Zr6CrAl2 (P-62m); DFT-r2SCAN; states at the Fermi level: 0.84 per eV per atom
NbMnGe (P-62m); DFT-r2SCAN; states at the Fermi level: 0.57 per eV per atom
La4RhPd2 (Cm); DFT-r2SCAN; states at the Fermi level: 0.74 per eV per atom
MoIr2Zn2 (Cmmm); DFT-r2SCAN; states at the Fermi level: 0.44 per eV per atom